DFT results

DFT (r2SCAN) run on AgCuY (P2_1/c, monoclinic) finished: volume = 19.6 Å^3/atom
r2SCAN+U run on Cu2PaF8 (Fmm2) finished: volume = 12.9 Å^3/atom
r2SCAN+rVV10 run on Rb3PaTe4 (Cmmm) finished: volume = 41.9 Å^3/atom
r2SCAN+rVV10 run on Cl8K2Po (C2/m, monoclinic) finished: volume = 32.8 Å^3/atom
DFT (r2SCAN) run on GdNaOSe (I-4m2, tetragonal) finished: volume = 21.3 Å^3/atom
DFT (r2SCAN) run on FeIr4Ti5 (P4/mmm, tetragonal) finished: volume = 14.5 Å^3/atom
r2SCAN+rVV10 run on Cd2Cl4F3Rb3 (Imm2, orthorhombic) finished: volume = 24.4 Å^3/atom
DFT (r2SCAN) run on CuF6Fr2K (Fm-3m, cubic) finished: volume = 18.6 Å^3/atom